Calculated properties

Within r2SCAN, V_Al× (site 4 of 6) in Ta2NbNi3Al6 (Cm) (36-atom cell, from the pure elements) is found to have a defect formation energy of 2.67 eV.
Within PET-OMat-S (machine-learned potential), Ir substituting for Co (next to 4 Co and 8 Pt) in FeCo3Pt4 (I4/mmm) (1 in 12) is found to have a substitutional energy of 0.42 eV.
ScCuGa2 (Cmcm) was studied in PBEsol, where its E_f equals -0.52 eV per atom.
Se substituting for Sc in rock-salt ScN (Fm-3m) (1 in 27) was studied in PBEsol, where its substitutional energy equals 7.11 eV.
Within HSE06, Fe_Al in Y3RhIn2Al3 (P31m) (1 in 9) is found to have a substitutional energy of 1.32 eV.
Within r2SCAN, Ni5In3 (Cmmm) is found to have a cell volume per atom of 14.0 A^3/atom.
Within r2SCAN, Mg4La4N4S3O (Cm) is found to have an E_f of -1.61 eV per atom.
RuIr3Co2 (P-1) was studied in LDA (remark: not the ground state), where its magnetic moment per atom equals 0.15 Bohr magnetons per atom.
Ba4Pb2Bi5 (P2/m) was studied in PET-OMat-S (machine-learned potential), where its cell volume per atom equals 40.0 A^3/atom.
The (10-11) surface of HfV6Sn6 (P6/mmm) (12.4 Å film) was studied in r²SCAN+rVV10+SOC, where its density of electronic states g(E) within roughly 0.2 eV on either side of the Fermi level equals 0.599 states/eV per atom.
Within rev-vdW-DF2, an isolated sheet of ZrSe2 (P63mc) (3 layers) (remark: doubtful: the gap is so narrow that the bands may be inverted) is found to have a directionally averaged hole effective mass (harmonic mean) of 0.176 m_e.
Ge_Si (9-fold site) in Zr5Si3 (Fmmm) (1 in 12) was studied in PBEsol, where its density of electronic states g(E) within roughly 0.4 eV on either side of the Fermi level equals 0.922 states/eV per atom.
Mn_Nb in A15 Nb3Si (1 in 24) was studied in HISS (remark: doubtful: the cells may differ in a second way, such as a distortion that only some of them made, so their differences needn't come from the stated change), where its density of electronic states g(E) within roughly 0.4 eV on either side of the Fermi level equals 0.696 states/eV per atom.
An isolated sheet of AgNCO (P21/m) (1 layer) was studied in r²SCAN+D4, where its calculated energy gap equals 3.20 eV.
Within PBEsol, N_C (site 2 of 2) in HfNb4C3 (P63/mmc) (5.56% N) is found to have a density of electronic states g(E) within roughly 0.4 eV on either side of the Fermi level of 0.578 states/eV per atom.
Within LDA, the (10-10) surface of wurtzite BP (P63mc) (8.3 Å film) is found to have a conduction band minimum below the vacuum level of 4.69 eV.